Computed values

formula; space group; system; functional; remark; formation energy [eV/atom]; measured
HfTiV2O8; Cmmm; -; r2SCAN+rVV10; doubtful: it includes the strain energy of another functional's geometry; -3.09; -
BaLaS2F; P4/nmm; -; PBEsol; -; -2.65; -
strontium hafnium oxide (SrHfO3); P4/mbm; -; LDA; -; -3.77; SrHfO3 (monoclinic): formation enthalpy -1783.6 kJ/mol (298 K)
Sr5Pt2Sn; I4/mcm; -; r2SCAN; -; -0.79; -
double perovskite lanthanum zinc titanate; -; -; BEEF-vdW; doubtful: it includes the strain energy of another functional's geometry; -3.05; -
Co4Ni3; P63/m; -; r2SCAN; -; -0.01; -
IrNi3Se8; P-3m1; isolated sheet, 1 layer; HSE06+D3(BJ); doubtful: it includes the strain energy of another functional's geometry; -0.14; -
LaCuNiGe2; P4/nmm; -; vdW-DF2; doubtful: it includes the strain energy of another functional's geometry; -0.45; -
CsCuCdS2; Cmme; -; vdW-DF2; -; -0.91; -
Sr2Ni2SnSi3; Cm; -; HSE06; -; -0.47; -
SrScCuTe3; Cmcm; -; SCAN+rVV10; doubtful: it includes the strain energy of another functional's geometry; -1.24; -
Ca2MgV2O8; R-3m; -; revTPSS; doubtful: it includes the strain energy of another functional's geometry; -2.59; -
Hf5BN4; I4/m; -; r2SCAN; -; -1.80; -
avogadrite (potassium borofluoride); -; -; PET-MAD-S 1.6+D3(BJ) (machine-learned potential); -; -3.30; formation enthalpy -1887 kJ/mol (single crystal, 298 K, reaction calorimetry)
Ba8SiGeBr8; P-1; -; LAK; doubtful: it includes the strain energy of another functional's geometry; -1.95; -
Cd2Hg2STe3; R3m; -; PBEsol; -; -0.26; -
manganese ditelluride (MnTe2); P-3m1; isolated sheet, 1 layer; LDA; -; -0.05; -
La2YMn4Sn4; Immm; -; r2SCAN; not the ground state; -0.51; -
Al2V2O7; C2/c; -; r2SCAN+D3(BJ)-ATM; -; -2.87; -
InGaAl2B2As6; Pm; -; HSE06; -; -0.19; -
Zr3Nb2MoN6; P-6m2; -; r2SCAN; -; -1.37; -
TiNi4; I4/m; -; r2SCAN+rVV10; -; -0.26; -
In6Ga2Bi; C2/m; -; r2SCAN; doubtful: it includes the strain energy of another functional's geometry; 0.08; -
InGa5PAs5; Cm; -; TPSS; doubtful: it includes the strain energy of another functional's geometry; -0.31; -